Calculated properties

r²SCAN predicts that diamond-structure Ge (Fd-3m) in which Mn replaces 1.56% of the atoms (N_Mn = 6.8×10²⁰ cm⁻³) (periodically repeated neutral impurity with -43m point symmetry, at the pure host's r2SCAN lattice constants) (remark: not checked against measurements) has a mean bond distance between the manganese atom and its first neighbours of 2.456 angstrom, a Mn off-centering distance of 0.00 angstrom, a total magnetic moment per dopant of 3.32 μ_B and a mean undoped-host bond length at the substitution site of 2.458 angstrom.
r2SCAN+rVV10 predicts that Mn-doped 2H-MoSe$_{2}$ (P63/mmc) with 4.17% of Mo sites substituted (6.7×10²⁰ cm⁻³) (bulk layered crystal, periodic array of neutral dopants, at the undoped r2SCAN+rVV10 lattice, site symmetry mm2) (remark: not checked against measurements; another form is close in energy, and other methods may prefer it) has a mean bond distance between the manganese atom and its first neighbours of 2.453 angstrom, a smallest first-neighbour distance around manganese of 2.431 angstrom, a maximum Mn–ligand bond length of 2.464 angstrom, a Mn off-centering distance of 0.13 angstrom, a total magnetic moment per dopant of 1 μ_B and a mean undoped-host bond length at the substitution site of 2.530 angstrom.
r²SCAN predicts that InGaZnO$_{4}$ (R3m) containing 1.4×10²¹ cm⁻³ of Mn_In defects (11.1% of In sites) (Ga, Zn in separate layers, ordered array of neutral dopants, undoped-host r2SCAN cell, site point group Cs) (remark: not checked against measurements; the cell's shape limits the site symmetry) has a mean bond distance between the manganese atom and its first neighbours of 2.083 angstrom, a smallest first-neighbour distance around manganese of 2.001 angstrom, a maximum Mn–ligand bond length of 2.245 angstrom, a Mn off-centering distance of 0.01 angstrom and a mean undoped-host bond length at the substitution site of 2.188 angstrom.